{"formula": "Mg4SiGe3N8", "sg": "P1, no. 1", "xc": "PBEsol", "remark": "doubtful: it includes the strain energy of another functional's geometry", "ΔE_mix vs. Pna21 MgGeN2 and Pna21 MgSiN2 [meV atom⁻¹]": 4.404}
{"formula": "Mg2SiGeN4", "sg": "Pc, no. 7", "xc": "LDA", "remark": "doubtful: it includes the strain energy of another functional's geometry", "ΔE_mix vs. Pna21 MgGeN2 and Pna21 MgSiN2 [meV atom⁻¹]": 2.441}